Calculated properties

O<sub>2</sub>SeSnTi (Pmm2, #25) by DFT (LDA) → lowest zone-centre optic mode frequency (negative when imaginary) -122.3 cm⁻¹